- hexacoordinate site on the (01-12) face of GaF3, reaction Ga* + F* + SiCl4(g) → GaCl* + SiFCl3(g) at a top Ga atom (originally bonded to 6 F), 2.01 nm² surface cell: rev-vdW-DF2//r2SCAN+rVV10 (remark: not checked against measurements) reaction energy ΔE for taking up the ligand -0.72 eV
- wurtzite-type Al0.67Sc0.33N containing Ge at 18.8% of cation sites and charge-balancing cation vacancies at 6.25% of cation sites, 0 GPa, one Al20Sc16Ge9N48 quasirandom supercell, lowest of the unconstrained ferroelectric switching paths found, 48 formula units: HSE06 on r2SCAN+rVV10 geometries calculated electronic band gap (at the transition state) 3.50 eV
- Hf0.5Zr0.5O2:(Sc,W) in the polar Pca2₁ phase, on 6.25% and 3.12% of cation sites respectively, stress-free, Zr15Hf14Sc2WO64 SQS supercell, one configuration: r²SCAN εr^S (static, mean) 24.5, static dielectric tensor component ε11 at fixed strain, with 1 along the long axis a 20.9, ε22(0), electronic plus ionic, at fixed strain 26.7, ε33^S (static, polar axis c) 25.8
- ZrN in Fm-3m, cubic, Cl at a vacancy trap on the N sublattice, Cl coordinated by 6 Zr and 12 N: r2SCAN+rVV10 on rescaled r2SCAN geometries (remark: not checked against measurements; the small cell strains the interstitial, raising its energy) binding energy of interstitial chlorine to the vacancy excluding ZPE (positive for attraction) 5.63 eV, zero-point-corrected vacancy binding energy E_bind of interstitial Cl (ZPE from r2SCAN, positive when binding is favorable) 5.63 eV